Q: What does WC give for the (11-20) face of RbAlPH [No. 186] (film thickness 7.9 Å)?
A: The E_vac − E_CBM is 1.43 eV.

Q: What does r2SCAN give for the (0001) face of molybdenum digermanide (MoGe2) [No. 180] (film thickness 11.2 Å)?
A: The surface energy σ is 1.43 J/m^2.

Q: What does MACE-MPA-0 (machine-learned potential) give for the (11-20) face of CaAuAs [No. 187] (film thickness 10.8 Å)?
A: The surface energy σ is 0.80 J/m^2.

Q: What does LDA give for SrNi2Ge [P63/mmc]?
A: The electronic density of states near the Fermi level (within about 0.4 eV) is 0.627 states/eV per atom.

Task: estimate the optPBE-vdW result for NaCl-type yttrium monotelluride.
Answer: electronic density of states near the Fermi level (within about 0.4 eV) 0.588 states/eV per atom, modulus of rigidity (Hill average) 21.02 GPa, Young's modulus (Voigt–Reuss–Hill average) 56.61 GPa, c11 149.7 GPa, c12 17.51 GPa and c44 7.24 GPa

Q: What does PBEsol give for a neutral Nb vacancy (6-fold site) in LiBa5Nb4O15 [No. 166] (25-site supercell)?
A: The electronic density of states near the Fermi level (within about 0.4 eV) is 0.939 states/eV per atom.

Task: estimate the HSE06 result for Ni on the Rh site in Ca2Rh3Pt [No. 166] (1-in-12 replacement) (remark: doubtful: it includes the strain energy of another functional's geometry).
Answer: substitution energy E_sub 0.39 eV

Task: estimate the MS2 result for the (0001) face of ScAl2Si2 [No. 164] (film thickness 12.3 Å) (remark: doubtful).
Answer: electronic density of states near the Fermi level (within about 0.2 eV) 0.426 states/eV per atom

Q: What does HSE06 give for the (110) face of Rh2NiGe [No. 225] (film thickness 8.3 Å) (remark: doubtful: the cells may be in different spin or electronic states, so their differences needn't come from the stated change)?
A: The magnetization M is 0.50 Bohr magnetons per atom.

Task: estimate the r2SCAN result for Ti on the Ru site in C54 RuAl2 (1-in-8 replacement).
Answer: substitution energy E_sub 2.77 eV

Q: What does r2SCAN give for Fe on the Rh site in RhPt3 [No. 139] (1-in-8 replacement) (remark: doubtful)?
A: The electronic density of states near the Fermi level (within about 0.4 eV) is 1.248 states/eV per atom and the net spin magnetization integrated over the cell is 18.05 Bohr magnetons.

Task: estimate the LDA result for the (100) surface of Sc3Se2S [Immm] (9.4 Å film).
Answer: electronic density of states near the Fermi level (within about 0.2 eV) 0.736 states/eV per atom